Calculated properties

Task: estimate the RPBE on rescaled r2SCAN geometries result for O bound to the Ta vacancy in tantalum diboride in P6/mmm, No. 191 (remark: not checked against measurements; the real crystal is probably full of vacancies, unlike this ideal one).
Answer: log₁₀ c_v for 50% O trapping at 100 °C (c_v in vacancies per host atom) -14.3, log₁₀ c_v for 50% O trapping at 400 °C (c_v in vacancies per host atom) -8.3 and log₁₀ c_v for 50% O trapping at 800 °C (c_v in vacancies per host atom) -5.6

Task: estimate the r2SCAN result for O trapped at a vacancy of Si in NiSi2 in Fm-3m (remark: not checked against measurements).
Answer: log₁₀ c_v for 50% O trapping at 100 °C (c_v in vacancies per host atom) -3.9, log₁₀ c_v for 50% O trapping at 400 °C (c_v in vacancies per host atom) -2.4 and log₁₀ c_v for 50% O trapping at 800 °C (c_v in vacancies per host atom) -1.7